First-principles data

Task: estimate the r2SCAN+SOC result for TaRu5 (space group C2/c).
Answer: DOS within ~0.4 eV of E_F 0.949 states/eV per atom

Task: estimate the rVV10 result for an isolated sheet of NiRe2O8 (nickel perrhenate) (space group P-3m1) (1 layer thick).
Answer: electron affinity (EA) 6.1 eV

Task: estimate the r2SCAN+rVV10+SOC result for the (001) Ti2NbAl9 surface (space group Immm) (slab thickness = 17.2 Å).
Answer: DOS within ~0.2 eV of E_F 0.446 states/eV per atom

Task: estimate the r²SCAN result for InGa5PAs5 (space group Pm).
Answer: unit cell dimension a 6.992 Å, lattice parameter b 4.035 Å and c lattice constant 9.879 Å

Q: What does r²SCAN give for Se at the Bi position in BGO (BGO) (1 in every 8 substituted)?
A: The unit cell dimension a is 10.56 Å, the average distance from the dopant site to its 3 nearest neighbors is 1.828 Å and the ΔV_atom/V_atom is 0.516 %.

Task: estimate the GGA-PBEsol result for a neutral Ta-on-Hf antisite (site 2 of 2) in Hf3Ta2NbC6 (space group P-3m1) (36-site supercell).
Answer: DOS within ~0.4 eV of E_F 0.278 states/eV per atom

Task: estimate the WC result for Hf3ZrBi2As2 (space group P3m1).
Answer: DOS within ~0.2 eV of E_F 0.263 states/eV per atom

Task: estimate the HSE12s result for AgSnCl3 (space group R-3).
Answer: calculated smallest direct gap 3.900 eV

Task: estimate the GGA-PBEsol result for As substituting for Te in Ge3Se2Te (space group P21/m) (1 in 8) (remark: doubtful).
Answer: substitution energy 0.3 eV

Q: What does LDA give for the (100) Mo3IrPt2 surface (space group P2/m) (slab thickness = 14.6 Å)?
A: The E_vac − E_F is 5.2 eV.

Q: What does rev-vdW-DF2 give for RuCu3Al4 (space group P4/mmm)?
A: The DOS within ~0.4 eV of E_F is 0.340 states/eV per atom.

Q: What does r²SCAN give for the (101) surface of AuAlS2 (space group P42/m) (8.3 Å film)?
A: The average nearest-neighbor distance is 2.237 Å, the slab thickness between the outermost nuclei is 7.890 Å and the minimum distance between any two atoms is 2.113 Å.

Q: What does r²SCAN give for Se at the S position (site 1 of 2) in Cs2Ni3S4 (space group P6_3/mmc) (1 in every 16 substituted)?
A: The substitution energy is 0.3 eV.

Task: estimate the r²SCAN result for the neutral Ti vacancy in TiTa2Nb3C3 (space group R3) (36-atom supercell, referenced to the pure elements).
Answer: formation energy E_f 5.4 eV

Q: What does r²SCAN give for a film, in (001) orientation, of Ag8Zn2Ga (thickness t ≈ 12 Å (ordered-cell indices), Au substitution at the outermost Ag sites)?
A: The DOS within ~0.2 eV of E_F is 0.333 states/eV per atom.

Task: estimate the HSE result for the neutral Ru vacancy in YRuGa (space group P-6m2) (36-atom supercell, referenced to the pure elements) (remark: doubtful: it includes the strain energy of another functional's geometry).
Answer: formation energy E_f 1.1 eV